Crystal	System	Functional	Remark	Result
amorphous Y2Si2O7	reaction Si-O + HF → Si-F + H-O of one molecule with one Si-O bond, at one 1.67 Å bond picked as typical, with the attacked Si bonded to 4 O, and the leaving O to 2 Si at an angle of 123° to the bond, with the molecule beside it, before it reacts	r²SCAN+rVV10	a learned potential made the glass	Si(attacked)–O(leaving) distance 1.67 Å; r(Si_attacked–F_molecule) 4.39 Å; F–H distance (F from the molecule, H the transferred atom) 1.02 Å; distance between the leaving-group oxygen and the transferring hydrogen 3.69 Å
HfSiO$_{4}$ with an amorphous structure	reaction Si-O + HBr → Si-Br + H-O of one molecule with one Si-O bond, product structure from scission of a representative 1.6 Å bond in a 131° Si–O–Si bridge, target Si originally bound to 4 O, departing O to 2 Si	r²SCAN+rVV10	a learned potential made the glass; the molecule splits at another bond first; the attacked bond doesn't fully break	Si(attacked)–O(leaving) distance 1.94 Å; r(Si_attacked–Br_molecule) 2.30 Å; Br–H distance (Br from the molecule, H the transferred atom) 2.69 Å; distance between the leaving-group oxygen and the transferring hydrogen 0.98 Å
amorphous SiO2 with one OH group to six Si (modelled as Si36O75H6)	reaction Si-O + CH3OH → Si-OCH3 + H-O of one molecule with one Si-O bond, at one 1.61 Å bond picked for a low product, with the attacked Si bonded to 4 O, and the leaving O to 2 Si at an angle of 141° to the bond, with the molecule beside it, before it reacts	r²SCAN+rVV10	the glass is a bond-switching model	Si(attacked)–O(leaving) distance 1.68 Å; r(Si_attacked–O_molecule) 1.97 Å; O–H distance (O from the molecule, H the transferred atom) 0.99 Å; distance between the leaving-group oxygen and the transferring hydrogen 2.31 Å
low-density amorphous form of SiO$_{2}$	reaction Si-O + HCl → Si-Cl + H-O of one molecule with one Si-O bond, in the product structure for one 1.62 Å bond of the attacked SiO4 unit, selected for low transition-state energy, the leaving O bridging 2 Si at an angle of 129°	r²SCAN+rVV10	the glass is a bond-switching model; the attacked bond doesn't fully break	Si(attacked)–O(leaving) distance 1.85 Å; r(Si_attacked–Cl_molecule) 2.19 Å; Cl–H distance (Cl from the molecule, H the transferred atom) 2.12 Å; distance between the leaving-group oxygen and the transferring hydrogen 0.99 Å
organosilica glass (SiCOH) with equimolar CH3 and Si (model composition Si$_{22}$C$_{22}$O$_{33}$H$_{66}$)	reaction Si-O + CH3OH → Si-OCH3 + H-O of one molecule with one Si-O bond, precursor complex at one typical site, r(Si–O) = 1.63 Å, first shell of attacked Si: 3 O + 1 C, of leaving O: 2 Si, θ(Si–O–Si) = 148°	r²SCAN+rVV10	the glass is a bond-switching model	Si(attacked)–O(leaving) distance 1.62 Å; r(Si_attacked–O_molecule) 3.75 Å; O–H distance (O from the molecule, H the transferred atom) 0.97 Å; distance between the leaving-group oxygen and the transferring hydrogen 3.81 Å
La$_{2}$Si$_{2}$O$_{7}$ with an amorphous structure	reaction Si-O + HBr → Si-Br + H-O of one molecule with one Si-O bond, final state, r(Si–O) = 1.7 Å before reaction, one bond chosen for a low product energy, attacked SiO_4, leaving OSi_2, angle to the bond 140°	r²SCAN+rVV10	a learned potential made the glass; other bonds change too; the molecule splits at another bond first	Si(attacked)–O(leaving) distance 3.63 Å; r(Si_attacked–Br_molecule) 2.45 Å; Br–H distance (Br from the molecule, H the transferred atom) 3.12 Å; distance between the leaving-group oxygen and the transferring hydrogen 1.00 Å
amorphous Si$_{30}$B$_{8}$O$_{72}$ (borosilicate glass, 4 B : 15 Si)	reaction Si-O + H2 → Si-H + H-O of one molecule with one Si-O bond, at one 1.62 Å bond picked for a low transition state, with the attacked Si bonded to 4 O, and the leaving O to 1 B and 1 Si at an angle of 136° to the bond, with the molecule beside it, before it reacts	r²SCAN+rVV10	the glass is a bond-switching model	Si(attacked)–O(leaving) distance 1.62 Å; distance between the attacked Si and the attacking H of the molecule 3.54 Å; d(H_attacking–H_transferred) 0.75 Å; distance between the leaving-group oxygen and the transferring hydrogen 2.86 Å
amorphous SiOCN containing 11 atomic percent hydrogen (modeled as Si$_{40}$O$_{40}$N$_{18}$C$_{10}$H$_{14}$)	reaction Si-O + CH3OH → Si-OCH3 + H-O of one molecule with one Si-O bond, precursor complex at one typical site, r(Si–O) = 1.62 Å, first shell of attacked Si: 2 O + 2 N, of leaving O: 2 Si, θ(Si–O–Si) = 130°	r²SCAN+rVV10	the glass is a bond-switching model	Si(attacked)–O(leaving) distance 1.60 Å; r(Si_attacked–O_molecule) 4.09 Å; O–H distance (O from the molecule, H the transferred atom) 0.98 Å; distance between the leaving-group oxygen and the transferring hydrogen 3.66 Å
organosilicate glass (SiCOH) with one methyl group to three Si (modelled as Si30C10O55H30)	reaction Si-O + HBr → Si-Br + H-O of one molecule with one Si-O bond, at one 1.62 Å bond picked as typical, with the attacked Si bonded to 4 O, and the leaving O to 2 Si at an angle of 137° to the bond, at the transition state	r²SCAN+rVV10	the glass is a bond-switching model; the attacked bond doesn't fully break	Si(attacked)–O(leaving) distance 1.98 Å; r(Si_attacked–Br_molecule) 2.37 Å; Br–H distance (Br from the molecule, H the transferred atom) 2.69 Å; distance between the leaving-group oxygen and the transferring hydrogen 0.97 Å